Simulation summary

- V2BS [P63/mmc, no. 194]: r²SCAN magnetization M 0.00 Bohr magnetons per atom
- Mg3PCl3 [Pm-3m]: r²SCAN magnetization M 0.00 Bohr magnetons per atom
- Y-Ni-Cu-Al compound YNi3CuAl [P2/m, no. 10]: r²SCAN magnetization M 0.00 Bohr magnetons per atom
- Li2Y2CdTe5 (lithium yttrium cadmium telluride) [R3m, no. 160]: HSE magnetization M 0.00 Bohr magnetons per atom
- WNBr3 [Cmc21, no. 36]: r²SCAN+rVV10 magnetization M 0.00 Bohr magnetons per atom
- Ni2O5S [I41/amd, no. 141]: PBE+U magnetization M 0.00 Bohr magnetons per atom
- NH3Br [Cm]: r²SCAN+D4 magnetization M 0.00 Bohr magnetons per atom
- CsCl-type CuSc: r²SCAN+rVV10 magnetization M 0.00 Bohr magnetons per atom
- MgTa2S4 (magnesium tantalum sulfide) [Pmma, no. 51]: r²SCAN magnetization M 0.00 Bohr magnetons per atom
- awaruite (Ni3Fe): GGA-PBE magnetization M 1.21 Bohr magnetons per atom [experimental value: saturation moment per atom 1.2 μB (Cu3Au type, 0 K, ordered state)]
- Al3CrO6 (aluminum chromium oxide) [R3, no. 146]: r²SCANh magnetization M 0.00 Bohr magnetons per atom
- Cs2NiFeO4 (cesium nickel iron oxide) [I-4, no. 82]: r²SCAN+U magnetization M 1.00 Bohr magnetons per atom
- ZrRuSiAs [P4/nmm]: r²SCAN magnetization M 0.00 Bohr magnetons per atom
- LiNiO2 [P21/c]: HSE magnetization M 0.00 Bohr magnetons per atom
- Cr3ReN (chromium rhenium nitride) [P4/mmm, no. 123]: r²SCAN magnetization M 0.32 Bohr magnetons per atom
- MoO3H3 [P-1, no. 2]: GGA-PBE magnetization M 0.00 Bohr magnetons per atom
- CaFe2O4 (calcium iron oxide) [C2221, no. 20]: GGA-PBE magnetization M 0.00 Bohr magnetons per atom
- NiSe [R3m]: r²SCAN magnetization M 0.00 Bohr magnetons per atom
- K2O (potassium oxide) [I4/mmm, no. 139]: HSE magnetization M 0.00 Bohr magnetons per atom
- Fe3CoP4 (iron cobalt phosphide) [Pmc21, no. 26]: r²SCAN magnetization M 0.00 Bohr magnetons per atom
- LiCuFeS2 (lithium copper iron sulfide) [P21/m, no. 11]: r²SCAN magnetization M 0.00 Bohr magnetons per atom
- NaCo3CrS5 (sodium cobalt chromium sulfide) [Cm, no. 8]: r²SCAN magnetization M 0.00 Bohr magnetons per atom
- GdCl3 (gadolinium chloride) [P63/m, no. 176]: r²SCAN magnetization M 1.75 Bohr magnetons per atom [experimental value: saturation moment per atom 1.75 μB]
- EuCN2 [Pnma, no. 62]: r²SCAN+rVV10 magnetization M 1.75 Bohr magnetons per atom